DFT results

## Zr₃TlN [Pm-3m]
r2SCAN meta-GGA results
density: 8.90 g/cm³
cohesive energy: 5.63 eV/atom
states at Fermi level: 0.846 per eV per atom

## Lu₇Ru₂Te₂ [Imm2]
r²SCAN+rVV10 results
density: 10.40 g/cm³
energy above competing phases: -19 meV/atom
cohesive energy: 5.36 eV/atom
states at Fermi level: 0.48 per eV per atom

## lithium hydride [P6₃/mmc]
r2SCAN meta-GGA results
density: 0.81 g/cm³
energy above competing phases: 53 meV/atom
cohesive energy: 2.37 eV/atom
lab value: LiH (Fm-3m): density 0.772 g/cm³, cohesive energy 467.56 kJ/mol (298 K)

## KSnAs [P6₃mc]
r²SCAN+rVV10 results
density: 4.16 g/cm³
energy above competing phases: -36 meV/atom
cohesive energy: 2.99 eV/atom

## sodium indate [P6₃/mmc]
r2SCAN meta-GGA results
density: 5.63 g/cm³
energy above competing phases: 24 meV/atom
cohesive energy: 4.15 eV/atom

## KAuTe [Cmcm]
r²SCAN+rVV10 results
density: 5.63 g/cm³
energy above competing phases: 40 meV/atom
cohesive energy: 3.10 eV/atom

## Ba₂Cd₂OS₃ [Pmc2₁]
r2SCAN meta-GGA results
density: 5.12 g/cm³
energy above competing phases: 51 meV/atom
cohesive energy: 3.96 eV/atom

## CsBeNbO₄ [F-43m]
r²SCAN+rVV10 results
density: 3.88 g/cm³
energy above competing phases: 55 meV/atom
cohesive energy: 6.05 eV/atom

## Na2AgBi [R3m]
r2SCAN meta-GGA results
density: 5.80 g/cm³
energy above competing phases: 54 meV/atom
cohesive energy: 2.14 eV/atom
states at Fermi level: 0.02 per eV per atom

## Mg₃Co₄Ge₄ [I-43m]
r2SCAN meta-GGA results
density: 5.75 g/cm³
cohesive energy: 3.72 eV/atom
states at Fermi level: 0.433 per eV per atom

## Ca2Ge [Pnma]
r2SCAN meta-GGA results
density: 3.04 g/cm³
energy above competing phases: -74 meV/atom
cohesive energy: 3.41 eV/atom

## KMgP [P4/nmm]
r²SCAN+rVV10 results
density: 2.13 g/cm³
energy above competing phases: -173 meV/atom
cohesive energy: 2.92 eV/atom

## Ta4NiGe [I422]
r2SCAN meta-GGA results
density: 14.70 g/cm³
cohesive energy: 7.09 eV/atom
states at Fermi level: 0.472 per eV per atom

## K₂ThI₆ [P-31m]
r²SCAN+rVV10 results
density: 4.13 g/cm³
energy above competing phases: 38 meV/atom
cohesive energy: 3.40 eV/atom

## Ga₃SbSe₂Br₂ [Imm2]
r²SCAN+rVV10 results
density: 4.73 g/cm³
energy above competing phases: 37 meV/atom
cohesive energy: 3.17 eV/atom

## Y2PdTe6 [C2/m]
r²SCAN+rVV10 results
density: 6.00 g/cm³
energy above competing phases: 171 meV/atom
cohesive energy: 4.02 eV/atom
states at Fermi level: 0.24 per eV per atom

## SiOI₂ [C2]
r²SCAN+rVV10 results
density: 3.72 g/cm³
energy above competing phases: 61 meV/atom
cohesive energy: 3.98 eV/atom

## Cs₂CrF₆ [I4/mmm]
r²SCAN+rVV10 results
density: 4.17 g/cm³
energy above competing phases: -43 meV/atom
cohesive energy: 4.26 eV/atom

## KBaNb₂O₆ [P4/mmm]
r2SCAN meta-GGA results
density: 5.73 g/cm³
energy above competing phases: -3 meV/atom
cohesive energy: 6.26 eV/atom
states at Fermi level: 0.19 per eV per atom

## polar corundum gallium ferrite
r²SCAN+U results
density: 5.81 g/cm³
energy above competing phases: 28 meV/atom
lab value: FeGaO3 (phase not stated): density 5.53 g/cm³ (Ga(2-x)Fe(x)O3 with x about 1, orthorhombic)

## LiZnSi [P-6m2]
r2SCAN meta-GGA results
density: 3.66 g/cm³
energy above competing phases: 100 meV/atom
cohesive energy: 2.69 eV/atom
states at Fermi level: 0.20 per eV per atom

## Ra₂PdH₄ [Cmc2₁]
r2SCAN meta-GGA results
density: 6.72 g/cm³
cohesive energy: 2.79 eV/atom

## NaAlSeS [C2/c]
r2SCAN meta-GGA results
density: 2.87 g/cm³
energy above competing phases: 4 meV/atom
cohesive energy: 3.86 eV/atom

## ScRh3B2 [Cm]
r2SCAN meta-GGA results
density: 8.37 g/cm³
energy above competing phases: 14 meV/atom
cohesive energy: 6.17 eV/atom
states at Fermi level: 0.34 per eV per atom

## Ba₄O₃(O₂) [Pm]
r2SCAN meta-GGA results
density: 5.78 g/cm³
energy above competing phases: 11 meV/atom
cohesive energy: 5.01 eV/atom

## Na₂Sn₂O₃ [I2₁3]
r2SCAN meta-GGA results
density: 4.76 g/cm³
energy above competing phases: 131 meV/atom
cohesive energy: 3.97 eV/atom

## ZrO2 [P42/nmc]
r2SCAN meta-GGA results
density: 6.04 g/cm³
cohesive energy: 7.51 eV/atom
lab value: density 6.1 g/cm³ (tetragonal, theoretical density); ZrO2 (phase not stated): cohesive energy 7.573 eV per atom (heats of formation)

## Mg₂Zr₂S₅ [P-3m1]
GGA-PBE results
density: 3.54 g/cm³
energy above competing phases: 119 meV/atom
cohesive energy: 4.85 eV/atom
states at Fermi level: 0.53 per eV per atom

## KBaScH₆ [F-43m]
r²SCAN+rVV10 results
density: 2.61 g/cm³
energy above competing phases: 142 meV/atom
cohesive energy: 2.80 eV/atom

## cesium tetraperoxotantalate [I-42m]
r2SCAN meta-GGA results
density: 5.13 g/cm³
energy above competing phases: 94 meV/atom
cohesive energy: 4.30 eV/atom

## TaW₂Te₆ [Cm]
rev-vdW-DF2 results
density: 9.45 g/cm³
energy above competing phases: 35 meV/atom
states at Fermi level: 0.48 per eV per atom

## SrPb₂Sn [P3m1]
r2SCAN meta-GGA results
density: 8.26 g/cm³
cohesive energy: 3.10 eV/atom
states at Fermi level: 0.169 per eV per atom